DFT results

Formula & Symmetry & Theory & Formation energy [eV/atom] \\
\hline
CsY$_{2}$TlSe$_{4}$ (cesium yttrium thallium selenide) & No. 187 & TPSS & -1.65 \\
ordered ScIn$_{0.5}$Ga$_{0.5}$O$_{3}$ & No. 164 & MACE-MPA-0 (machine-learned potential) & -2.63 \\
Rh$_{2}$PtIn intermetallic & No. 123 & PBEsol & -0.22 \\
ordered ZnS$_{0.25}$Se$_{0.5}$Te$_{0.25}$ & No. 160 & HSE06 & -0.47 \\